Formula & Symmetry & Method & Remark & ΔH$_f$ [eV per atom] \\
\hline
Sc3As2 & R-3m & r2SCAN-L & - & -0.93 \\
MgPbSn2Te4 & P2/m & vdW-DF-cx & doubtful: it includes the strain energy of another functional's geometry & -0.45 \\
MoAsP & C2/m & PET-OMAD-S (machine-learned potential) & - & -0.43 \\
cubic B1 Co3 Hf1 & Pm$\bar{3}$m & rSCAN & - & -0.32 \\